Relaxed structures from a DFT study of interstitial Ti at the 30° Shockley partial in Ge (Fd-3m)

They can include metastable forms and reference structures, such as a clean host or a free molecule. Learned potentials proposed many of the starting structures, and made any amorphous part.

The defect in the dipole's cell (Ge576Ti, charge +2), relaxed in r2SCAN:
577
Lattice="21.4749 -19.7064 0.976 20.3655 19.7064 -0.8394 0 0 16.0607" pbc="T T T"
Ge 12.514 9.419 -0.342
Ge 28.77 10.25 -0.279
Ge 17.226 6.14 -0.167
Ge 26.489 6.965 -0.178
Ge 19.526 9.416 -0.156
Ge 26.47 9.414 -0.193
Ge 14.851 10.239 -0.23
Ge 14.876 12.714 -0.217
Ge 17.281 3.683 -0.094
Ge 24.242 3.685 -0.069
Ge 24.185 6.138 -0.13
Ge 19.546 6.958 -0.135
Ge 21.845 10.232 -0.147
Ge 21.854 12.69 -0.121
Ge 17.219 13.515 -0.138
Ge 24.168 13.512 -0.145
Ge 17.281 15.976 -0.062
Ge 24.206 15.968 -0.082
Ge 21.94 2.859 -0.047
Ge 19.622 16.805 -0.033
Ge 19.745 -0.416 0.089
Ge 15.2 0.404 0.075
Ge 22.045 0.404 0.068
Ge 12.935 -0.428 0.155
Ge 12.969 -2.898 0.288
Ge 26.873 -2.877 0.279
Ge 29.322 -6.959 0.428
Ge 10.745 -6.298 0.463
Ge 31.659 -6.108 0.528
Ge 10.739 -3.892 0.46
Ge 31.666 -3.614 0.48
Ge 8.41 -7.023 0.583
Ge 6.141 -2.896 0.699
Ge 34.035 -2.832 0.85
Ge 6.205 -0.411 0.87
Ge 3.95 0.427 0.965
Ge 41.299 -0.429 1.096
Ge 39.016 0.419 1.159
Ge 4.237 2.883 1.202
Ge 34.247 -0.379 1.305
Ge 6.605 3.684 1.282
Ge 6.649 6.151 1.369
Ge 34.57 3.788 1.531
Ge 34.591 6.225 1.553
Ge 8.998 6.934 1.58
Ge 11.346 10.258 1.638
Ge 13.713 6.132 1.744
Ge 29.934 7.047 1.712
Ge 29.935 9.48 1.714
Ge 9.598 -0.652 1.793
Ge 11.436 2.809 1.754
Ge 32.274 3.003 1.777
Ge 13.756 3.668 1.833
Ge 27.653 6.166 1.825
Ge 16.042 6.953 1.82
Ge 16.032 9.416 1.789
Ge 18.359 10.232 1.847
Ge 25.311 10.229 1.824
Ge 25.312 12.678 1.845
Ge 18.458 2.862 1.941
Ge 25.395 2.864 1.95
Ge 20.77 3.682 1.949
Ge 27.681 3.713 1.907
Ge 20.711 6.138 1.885
Ge 23.023 6.956 1.878
Ge 23 9.41 1.86
Ge 18.379 12.693 1.872
Ge 20.704 13.513 1.895
Ge 20.758 15.971 1.965
Ge 23.079 16.803 1.95
Ge 16.287 -0.417 2.136
Ge 23.226 -0.422 2.08
Ge 30.078 -0.405 2.067
Ge 11.748 0.382 2.135
Ge 18.587 0.409 2.095
Ge 25.515 0.409 2.056
Ge 18.786 -16.817 2.206
Ge 21.103 -15.982 2.177
Ge 21.061 -3.691 2.213
Ge 16.421 -2.872 2.228
Ge 23.372 -2.875 2.22
Ge 21.146 -13.524 2.251
Ge 16.532 -12.673 2.316
Ge 23.471 -12.708 2.266
Ge 16.528 -10.224 2.339
Ge 23.482 -10.247 2.298
Ge 18.84 -9.413 2.296
Ge 25.811 -9.437 2.346
Ge 18.811 -6.96 2.282
Ge 25.793 -6.974 2.325
Ge 21.124 -6.146 2.271
Ge 14.128 -3.704 2.294
Ge 28.074 -3.692 2.326
Ge 14.172 -6.156 2.351
Ge 28.122 -6.156 2.406
Ge 9.579 -3.008 2.434
Ge 30.395 -2.837 2.406
Ge 32.231 0.636 2.357
Ge 30.492 -10.287 2.51
Ge 11.891 -9.442 2.471
Ge 11.88 -7.006 2.486
Ge 32.843 -6.963 2.567
Ge 7.253 -6.218 2.611
Ge 7.275 -3.779 2.653
Ge 35.191 -6.174 2.76
Ge 35.244 -3.707 2.832
Ge 7.573 0.373 2.8
Ge 37.61 -2.902 2.928
Ge 2.845 -0.431 2.965
Ge 0.567 0.415 3.018
Ge 37.9 -0.443 3.149
Ge 35.646 0.403 3.21
Ge 7.801 2.819 3.272
Ge 35.713 2.883 3.466
Ge 10.176 6.074 3.624
Ge 33.428 7.024 3.577
Ge 10.173 3.579 3.686
Ge 31.088 3.896 3.728
Ge 31.093 6.303 3.71
Ge 12.511 6.929 3.724
Ge 12.516 9.411 3.673
Ge 28.777 10.256 3.748
Ge 26.493 6.975 3.84
Ge 26.472 9.426 3.825
Ge 14.856 10.219 3.784
Ge 14.885 12.683 3.795
Ge 14.951 2.855 3.886
Ge 28.865 2.885 3.892
Ge 17.274 3.68 3.927
Ge 17.217 6.141 3.852
Ge 24.19 6.141 3.888
Ge 19.54 6.956 3.884
Ge 19.523 9.416 3.863
Ge 21.844 10.234 3.871
Ge 21.858 12.692 3.895
Ge 17.218 13.506 3.881
Ge 24.177 13.513 3.871
Ge 24.224 15.971 3.932
Ge 28.898 0.415 4.04
Ge 21.941 2.861 3.972
Ge 24.24 3.687 3.953
Ge 17.28 15.966 3.955
Ge 19.614 16.801 3.987
Ge 19.784 -0.414 4.098
Ge 26.632 -0.422 4.099
Ge 15.075 0.403 4.124
Ge 22.079 0.407 4.083
Ge 22.232 -16.82 4.173
Ge 17.645 -15.974 4.23
Ge 24.568 -15.988 4.196
Ge 17.591 -3.692 4.236
Ge 24.552 -3.701 4.249
Ge 19.893 -2.869 4.209
Ge 12.767 -0.452 4.234
Ge 17.679 -13.518 4.297
Ge 24.624 -13.528 4.276
Ge 19.993 -12.697 4.267
Ge 26.963 -12.719 4.342
Ge 19.996 -10.239 4.298
Ge 22.315 -9.426 4.302
Ge 15.344 -6.963 4.345
Ge 22.289 -6.968 4.287
Ge 24.611 -6.158 4.316
Ge 17.65 -6.145 4.291
Ge 12.97 -2.898 4.311
Ge 26.866 -2.871 4.291
Ge 13.069 -10.252 4.44
Ge 26.985 -10.25 4.367
Ge 15.368 -9.412 4.354
Ge 29.33 -6.959 4.438
Ge 29.325 -9.441 4.488
Ge 10.696 -6.163 4.49
Ge 31.67 -6.11 4.532
Ge 10.681 -3.702 4.494
Ge 31.685 -3.617 4.468
Ge 8.402 -7.007 4.608
Ge 6.184 -2.929 4.708
Ge 34.081 -2.879 4.835
Ge 6.399 -0.462 4.824
Ge 4.096 0.404 4.939
Ge 32.318 0.618 4.929
Ge 41.258 -0.434 5.144
Ge 34.468 -0.443 5.171
Ge 38.986 0.411 5.202
Ge 4.259 2.872 5.207
Ge 6.619 3.675 5.278
Ge 6.657 6.144 5.373
Ge 34.597 3.783 5.494
Ge 32.313 2.974 5.601
Ge 34.6 6.22 5.551
Ge 9.003 6.93 5.59
Ge 29.939 7.034 5.743
Ge 29.94 9.47 5.747
Ge 11.345 10.255 5.651
Ge 11.404 2.791 5.784
Ge 13.701 6.122 5.767
Ge 27.654 6.161 5.842
Ge 16.033 6.948 5.844
Ge 16.026 9.414 5.813
Ge 25.309 10.226 5.844
Ge 30.274 -0.38 5.949
Ge 13.737 3.651 5.854
Ge 27.696 3.707 5.889
Ge 20.713 6.138 5.901
Ge 23.024 6.956 5.894
Ge 22.998 9.409 5.877
Ge 18.356 10.231 5.867
Ge 18.377 12.694 5.892
Ge 25.305 12.675 5.87
Ge 20.705 13.513 5.911
Ge 18.462 2.864 5.957
Ge 25.407 2.862 5.966
Ge 20.774 3.683 5.968
Ge 20.761 15.972 5.979
Ge 23.086 16.805 5.961
Ge 16.321 -0.419 6.104
Ge 23.22 -0.422 6.12
Ge 18.61 0.41 6.082
Ge 25.511 0.408 6.1
Ge 18.767 -16.822 6.213
Ge 21.089 -15.982 6.194
Ge 21.061 -3.691 6.23
Ge 16.425 -2.874 6.234
Ge 23.371 -2.875 6.235
Ge 21.14 -13.524 6.265
Ge 16.537 -12.673 6.315
Ge 23.466 -12.703 6.283
Ge 16.529 -10.224 6.349
Ge 23.482 -10.242 6.313
Ge 18.841 -9.413 6.311
Ge 18.81 -6.96 6.301
Ge 25.802 -6.966 6.337
Ge 21.123 -6.146 6.288
Ge 14.133 -3.708 6.315
Ge 28.095 -3.674 6.329
Ge 11.574 0.357 6.258
Ge 11.894 -9.453 6.449
Ge 25.813 -9.431 6.361
Ge 11.885 -7.017 6.447
Ge 14.177 -6.161 6.357
Ge 28.134 -6.145 6.413
Ge 30.43 -2.822 6.391
Ge 30.492 -10.292 6.523
Ge 32.837 -6.969 6.579
Ge 7.244 -6.221 6.642
Ge 9.546 -2.996 6.584
Ge 7.252 -3.785 6.708
Ge 35.194 -6.211 6.766
Ge 35.253 -3.76 6.825
Ge 37.6 -2.911 6.944
Ge 2.895 -0.427 6.935
Ge 7.39 0.412 6.925
Ge 0.607 0.413 7.003
Ge 37.814 -0.444 7.178
Ge 35.54 0.413 7.212
Ge 9.528 -0.645 7.258
Ge 7.766 2.843 7.306
Ge 35.677 2.879 7.468
Ge 31.11 3.745 7.627
Ge 10.167 6.081 7.644
Ge 33.435 7.029 7.573
Ge 10.155 3.588 7.709
Ge 31.139 6.202 7.704
Ge 12.505 6.934 7.743
Ge 12.513 9.418 7.691
Ge 26.471 9.412 7.841
Ge 14.852 10.23 7.81
Ge 28.771 10.25 7.764
Ge 14.878 12.701 7.825
Ge 14.963 2.853 7.899
Ge 28.853 2.873 7.897
Ge 17.277 3.687 7.94
Ge 17.223 6.144 7.868
Ge 24.187 6.138 7.905
Ge 19.544 6.959 7.9
Ge 26.492 6.962 7.855
Ge 19.524 9.417 7.88
Ge 21.843 10.234 7.887
Ge 21.851 12.692 7.914
Ge 17.215 13.516 7.901
Ge 24.166 13.513 7.889
Ge 29.08 0.427 7.976
Ge 21.947 2.858 7.99
Ge 24.253 3.685 7.969
Ge 17.276 15.981 7.975
Ge 24.204 15.969 7.953
Ge 19.618 16.804 8.002
Ge 19.745 -0.416 8.123
Ge 26.765 -0.42 8.075
Ge 15.196 0.406 8.107
Ge 22.046 0.403 8.105
Ge 22.241 -16.822 8.175
Ge 17.622 -15.976 8.239
Ge 24.578 -15.993 8.199
Ge 19.888 -2.87 8.225
Ge 12.932 -0.427 8.187
Ge 17.67 -13.518 8.305
Ge 24.627 -13.532 8.282
Ge 19.989 -12.7 8.281
Ge 19.996 -10.241 8.312
Ge 22.317 -9.425 8.317
Ge 22.296 -6.966 8.301
Ge 24.619 -6.153 8.328
Ge 17.64 -6.144 8.306
Ge 17.584 -3.689 8.252
Ge 24.562 -3.694 8.259
Ge 12.968 -2.898 8.319
Ge 26.885 -2.873 8.297
Ge 26.967 -12.729 8.351
Ge 26.984 -10.259 8.379
Ge 15.364 -9.418 8.367
Ge 15.334 -6.968 8.362
Ge 13.053 -10.229 8.452
Ge 29.321 -9.449 8.5
Ge 29.32 -6.968 8.451
Ge 10.745 -6.296 8.493
Ge 31.655 -6.123 8.546
Ge 10.738 -3.891 8.491
Ge 31.66 -3.635 8.469
Ge 8.41 -7.023 8.623
Ge 6.139 -2.894 8.734
Ge 34.054 -2.96 8.8
Ge 6.202 -0.41 8.908
Ge 3.946 0.426 9.004
Ge 34.334 -0.531 9.107
Ge 41.288 -0.43 9.143
Ge 38.997 0.41 9.188
Ge 4.235 2.883 9.233
Ge 6.604 3.684 9.313
Ge 6.648 6.151 9.399
Ge 34.574 3.792 9.513
Ge 34.587 6.236 9.566
Ge 8.997 6.934 9.611
Ge 32.238 2.965 9.651
Ge 29.96 7.002 9.724
Ge 29.949 9.448 9.742
Ge 11.344 10.261 9.67
Ge 9.598 -0.652 9.825
Ge 11.435 2.809 9.785
Ge 13.712 6.134 9.777
Ge 16.028 9.421 9.832
Ge 13.754 3.669 9.864
Ge 27.73 3.698 9.924
Ge 20.711 6.136 9.917
Ge 27.668 6.152 9.853
Ge 16.039 6.957 9.858
Ge 23.024 6.955 9.909
Ge 23 9.409 9.891
Ge 18.356 10.236 9.883
Ge 25.311 10.228 9.855
Ge 18.373 12.697 9.91
Ge 25.312 12.677 9.877
Ge 20.699 13.516 9.93
Ge 18.458 2.862 9.971
Ge 25.43 2.859 9.98
Ge 20.77 3.681 9.98
Ge 20.752 15.974 10.001
Ge 23.074 16.804 9.985
Ge 23.254 -0.421 10.102
Ge 30.141 -0.417 10.061
Ge 18.585 0.408 10.126
Ge 25.559 0.404 10.062
Ge 32.373 0.498 10.127
Ge 18.783 -16.825 10.196
Ge 21.103 -15.982 10.201
Ge 21.065 -3.69 10.241
Ge 23.379 -2.876 10.246
Ge 16.285 -0.418 10.167
Ge 11.747 0.383 10.166
Ge 21.143 -13.524 10.276
Ge 16.536 -12.679 10.328
Ge 23.471 -12.708 10.294
Ge 23.481 -10.247 10.326
Ge 18.84 -9.415 10.323
Ge 18.812 -6.96 10.311
Ge 21.126 -6.146 10.299
Ge 14.127 -3.706 10.324
Ge 28.077 -3.695 10.344
Ge 16.42 -2.873 10.257
Ge 16.526 -10.226 10.364
Ge 25.811 -9.437 10.374
Ge 25.794 -6.974 10.353
Ge 14.172 -6.159 10.379
Ge 28.125 -6.159 10.43
Ge 30.404 -2.851 10.407
Ge 30.49 -10.286 10.54
Ge 11.895 -9.447 10.489
Ge 11.88 -7.01 10.512
Ge 9.579 -3.007 10.465
Ge 32.834 -6.958 10.597
Ge 7.253 -6.216 10.645
Ge 7.276 -3.777 10.686
Ge 35.182 -6.173 10.8
Ge 7.577 0.375 10.831
Ge 35.223 -3.699 10.856
Ge 37.583 -2.876 10.958
Ge 2.832 -0.43 11.005
Ge 0.549 0.416 11.061
Ge 37.839 -0.396 11.2
Ge 35.502 0.32 11.153
Ge 7.802 2.821 11.303
Ge 35.784 2.952 11.502
Ge 33.437 7.04 11.59
Ge 10.173 3.581 11.718
Ge 10.176 6.077 11.655
Ge 31.126 6.266 11.731
Ge 12.514 9.419 11.707
Ti 33.428 2.011 11.836
Ge 31.138 3.834 11.755
Ge 12.511 6.935 11.756
Ge 14.849 10.238 11.826
Ge 28.785 10.241 11.77
Ge 14.87 12.712 11.845
Ge 14.95 2.853 11.916
Ge 28.89 2.869 11.942
Ge 17.217 6.138 11.883
Ge 24.196 6.138 11.914
Ge 19.539 6.955 11.914
Ge 26.501 6.968 11.863
Ge 19.524 9.415 11.893
Ge 26.476 9.419 11.851
Ge 21.844 10.234 11.9
Ge 21.859 12.693 11.925
Ge 17.207 13.524 11.913
Ge 24.177 13.513 11.9
Ge 28.945 0.405 12.044
Ge 21.949 2.859 11.996
Ge 17.272 3.678 11.956
Ge 24.251 3.683 11.973
Ge 17.258 15.991 11.989
Ge 24.225 15.972 11.962
Ge 19.601 16.806 12.02
Ge 19.792 -0.415 12.122
Ge 26.66 -0.427 12.116
Ge 22.09 0.406 12.101
Ge 22.227 -16.82 12.202
Ge 24.566 -15.988 12.225
Ge 19.896 -2.869 12.237
Ge 15.074 0.402 12.154
Ge 17.728 -15.952 12.26
Ge 17.674 -13.491 12.326
Ge 24.622 -13.527 12.306
Ge 20.001 -12.694 12.296
Ge 19.995 -10.234 12.328
Ge 22.317 -9.425 12.331
Ge 22.29 -6.967 12.317
Ge 24.614 -6.159 12.345
Ge 17.652 -6.144 12.32
Ge 17.593 -3.691 12.264
Ge 24.556 -3.7 12.278
Ge 12.97 -2.9 12.34
Ge 26.875 -2.877 12.316
Ge 12.767 -0.454 12.264
Ge 26.962 -12.719 12.372
Ge 26.983 -10.25 12.397
Ge 15.373 -9.411 12.383
Ge 15.346 -6.962 12.374
Ge 13.069 -10.237 12.465
Ge 29.323 -9.441 12.518
Ge 29.323 -6.958 12.469
Ge 10.698 -6.167 12.517
Ge 10.682 -3.705 12.523
Ge 31.648 -3.611 12.491
Ge 8.406 -7.017 12.634
Ge 31.662 -6.109 12.567
Ge 6.184 -2.926 12.738
Ge 34.025 -2.848 12.851
Ge 6.401 -0.46 12.852
Ge 4.1 0.406 12.967
Ge 41.217 -0.428 13.183
Ge 4.259 2.874 13.236
Ge 34.358 -0.386 13.26
Ge 38.927 0.423 13.268
Ge 32.099 0.64 13.333
Ge 6.619 3.677 13.308
Ge 6.658 6.147 13.404
Ge 34.619 3.902 13.645
Ge 34.602 6.319 13.591
Ge 9.004 6.935 13.62
Ge 11.345 10.266 13.684
Ge 11.405 2.791 13.814
Ge 13.701 6.122 13.796
Ge 29.951 7.007 13.77
Ge 16.027 9.415 13.842
Ge 29.946 9.451 13.765
Ge 32.304 3.167 13.872
Ge 13.738 3.651 13.884
Ge 27.695 3.708 13.922
Ge 20.714 6.136 13.927
Ge 27.657 6.16 13.87
Ge 16.033 6.949 13.872
Ge 23.026 6.954 13.918
Ge 23.001 9.407 13.903
Ge 18.356 10.234 13.893
Ge 25.31 10.224 13.869
Ge 18.377 12.697 13.915
Ge 25.307 12.673 13.896
Ge 20.705 13.515 13.938
Ge 18.464 2.861 13.982
Ge 25.406 2.86 13.991
Ge 20.774 3.681 13.99
Ge 20.76 15.974 14.006
Ge 23.085 16.806 13.988
Ge 16.323 -0.42 14.131
Ge 23.223 -0.421 14.141
Ge 30.085 -0.434 14.106
Ge 18.614 0.408 14.106
Ge 25.516 0.406 14.116
Ge 21.098 -15.978 14.227
Ge 18.775 -16.819 14.276
Ge 21.138 -13.521 14.301
Ge 23.465 -12.702 14.314
Ge 23.48 -10.242 14.344
Ge 18.85 -9.402 14.344
Ge 18.814 -6.951 14.332
Ge 21.127 -6.142 14.319
Ge 14.133 -3.71 14.344
Ge 21.063 -3.688 14.259
Ge 16.425 -2.875 14.264
Ge 23.375 -2.875 14.265
Ge 11.576 0.357 14.288
Ge 16.559 -12.649 14.359
Ge 16.538 -10.203 14.384
Ge 25.811 -9.433 14.393
Ge 25.795 -6.969 14.37
Ge 14.178 -6.163 14.387
Ge 28.128 -6.153 14.449
Ge 28.076 -3.685 14.368
Ge 11.894 -9.454 14.481
Ge 11.884 -7.018 14.476
Ge 30.419 -2.863 14.454
Ge 30.492 -10.285 14.555
Ge 32.833 -6.952 14.617
Ge 9.548 -2.998 14.613
Ge 7.246 -6.223 14.665
Ge 7.254 -3.787 14.734
Ge 35.172 -6.142 14.809
Ge 35.213 -3.658 14.893
Ge 37.583 -2.885 14.986
Ge 2.895 -0.426 14.955
Ge 0.607 0.416 15.023
Ge 7.395 0.412 14.952
Ge 9.531 -0.647 15.287
Ge 37.742 -0.419 15.258
Ge 7.767 2.844 15.335
Ge 35.443 0.466 15.355
Ge 35.698 2.917 15.565
Ge 33.425 7.045 15.641
Ge 10.156 3.589 15.739
Ge 10.168 6.082 15.674
Ge 31.119 6.233 15.767
Ge 12.506 6.935 15.771
Ge 14.966 2.852 15.927
Ge 28.81 2.89 15.948
Ge 31.065 3.787 15.888
Ge 26.693 -0.426 16.132
Ge 28.971 0.446 16.099
Ge 22.243 -16.82 16.213
Ge 24.58 -15.99 16.229
Ge 17.645 -15.964 16.298
Ge 24.628 -13.53 16.314
Ge 19.992 -12.695 16.319
Ge 19.998 -10.237 16.347
Ge 22.318 -9.424 16.35
Ge 22.294 -6.966 16.333
Ge 17.641 -6.142 16.338
Ge 17.585 -3.688 16.282
Ge 24.553 -3.697 16.294
Ge 19.888 -2.87 16.255
Ge 17.673 -13.507 16.355
Ge 26.969 -12.727 16.382
Ge 26.986 -10.255 16.411
Ge 15.364 -9.414 16.405
Ge 15.334 -6.965 16.394
Ge 24.616 -6.155 16.362
Ge 13.048 -10.216 16.492
Ge 29.323 -9.442 16.534
